Compound	Symmetry	Case	Theory	Remark	Result
monoclinic HfO$_2$	P2$_1$/c	Se replacing O (Se$_\text{O}$), at the O site with 3 Hf neighbors (average distance 2.08 Å), spin moment 0 μB in the +2 charge state and 1 μB in the +1 charge state	r2SCAN	it has rearranged away from the named sites; one charge is never the lowest (negative U)	mass-weighted lattice relaxation ΔQ between the +2 and +1 charge states 5.35 amu^½ Å; largest atomic displacement between the +2 and +1 charge states 0.41 Å
beta-Si$_3$N$_4$	P6$_3$/m	Fe interstitial defect (Fe$_\text{i}$), spin magnetic moments of 3 and 2 μB in charge states -1 and -2, respectively, metastable in charge state -2	DD-r²SCAN	-	mass-weighted lattice relaxation ΔQ between the -1 and -2 charge states 1.78 amu^½ Å; largest atomic displacement between the -1 and -2 charge states 0.24 Å
4H-SiC	-	W interstitial defect (W$_\text{i}$), total spin moment of 0 μB in the +4 charge state and 1 μB in the +3 charge state	HSE06	an unsure charge correction	mass-weighted lattice relaxation ΔQ between the +4 and +3 charge states 2.42 amu^½ Å; largest atomic displacement between the +4 and +3 charge states 0.15 Å
c-Si	-	Sb–vacancy pair (E center) (V$_\text{Si}$–Sb$_\text{Si}$), spin magnetic moments of 1 and 0 μB in charge states 0 and -1, respectively, metastable in charge state 0	HSE06	the spin is unsure; may be a broken-symmetry spin state; it has rearranged away from the named sites	mass-weighted lattice relaxation ΔQ between the 0 and -1 charge states 8.95 amu^½ Å; largest atomic displacement between the 0 and -1 charge states 0.71 Å
α-quartz SiO$_2$	P3$_2$21	silicon–oxygen divacancy (V$_\text{Si}$–V$_\text{O}$), spin magnetic moments of 0 and 1 μB in charge states +2 and +1, respectively, metastable in charge state +1	HSE06	one charge is never the lowest (negative U); an unsure charge correction	mass-weighted lattice relaxation ΔQ between the +2 and +1 charge states 3.46 amu^½ Å; largest atomic displacement between the +2 and +1 charge states 0.49 Å
wurtzite GaN	P63mc	Pt on Ga's site, net spin 1 μB at charge +2 and 2 μB at charge +1	HISS	-	mass-weighted lattice relaxation ΔQ between the +2 and +1 charge states 1.81 amu^½ Å; largest atomic displacement between the +2 and +1 charge states 0.14 Å